| Formula | Symmetry | Case | Method | Remark | Result |
|---|---|---|---|---|---|
| tetragonal PtNi3Si2 | P4mm | Al_{Si} defect (next to 5 Ni and 4 Pt), on 1 of 8 sublattice sites | LDA | - | density of states N(E) averaged over approximately E_F ± 0.4 eV 0.226 states/eV per atom |
| orthorhombic ZnSiN2 | Pna2_1 | Bi_{Zn} defect, on 1 of 8 sublattice sites | PBE0-1/3 | doubtful | calculated widest gap in the density of states around E_F 2.470 eV |